First-principles data

α-Al3Y by r2SCAN+rVV10 → density 3.62 g/cc, energy above the lowest-energy combination of other phases -25 meV per atom, atomization energy per atom 4.37 eV atom⁻¹, electronic DOS g(E_F) 0.34 per eV per atom [experiment: Al3Y (hexagonal, high-temperature): density 3.6 g/cm³]
Cs2HgI4 [#11] by r2SCAN+rVV10 → density 4.90 g/cc, energy above the lowest-energy combination of other phases -5 meV per atom, atomization energy per atom 2.36 eV atom⁻¹
BaSrTi2O6 [Amm2] by r2SCAN+rVV10 → density 5.62 g/cc, energy above the lowest-energy combination of other phases 2 meV per atom, atomization energy per atom 6.62 eV atom⁻¹
Ca4H12LiRh3 [#229] by DFT (r2SCAN) → density 4.16 g/cc, energy above the lowest-energy combination of other phases 17 meV per atom, atomization energy per atom 3.34 eV atom⁻¹, electronic DOS g(E_F) 0.23 per eV per atom
Mg(SCN)2 [C2/m] by DFT (r2SCAN) → density 1.81 g/cc, energy above the lowest-energy combination of other phases 186 meV per atom, atomization energy per atom 4.93 eV atom⁻¹
AuH7K3Pd2 [#123] by r2SCAN+rVV10 → density 5.40 g/cc, energy above the lowest-energy combination of other phases 66 meV per atom, atomization energy per atom 2.68 eV atom⁻¹, electronic DOS g(E_F) 0.17 per eV per atom
BaZnSb2 [P4/nmm] by r2SCAN+rVV10 → density 6.23 g/cc, energy above the lowest-energy combination of other phases 6 meV per atom, atomization energy per atom 3.13 eV atom⁻¹, electronic DOS g(E_F) 0.10 per eV per atom [experiment: BaZnSb2 (SrZnBi2 type, I4/mmm): density 6.12 g/cm³ (single crystal, X-ray density, X-ray diffraction)]
CaMg [Pm-3m] by DFT (r2SCAN) → density 1.71 g/cc, energy above the lowest-energy combination of other phases 18 meV per atom, atomization energy per atom 1.98 eV atom⁻¹, electronic DOS g(E_F) 0.78 per eV per atom
BiBr3 [#12] by r2SCAN+D4 → density 5.14 g/cc, energy above the lowest-energy combination of other phases -320 meV per atom [experiment: BiBr3 (P21/c): density 5720 kg/m³ (298 K)]
Ba2FN [#164] by DFT (r2SCAN) → density 5.74 g/cc, energy above the lowest-energy combination of other phases -8 meV per atom, atomization energy per atom 4.39 eV atom⁻¹
C11b PdZr2 by DFT (r2SCAN) → density 7.97 g/cc, energy above the lowest-energy combination of other phases -40 meV per atom, electronic DOS g(E_F) 0.62 per eV per atom [experiment: PdZr2 (amorphous): density 7.97 g/cm³ (melt-spun metallic glass, nominal composition)]
Mg2Pd [I4/mmm] by DFT (r2SCAN) → density 4.83 g/cc, energy above the lowest-energy combination of other phases 14 meV per atom, atomization energy per atom 3.02 eV atom⁻¹, electronic DOS g(E_F) 0.33 per eV per atom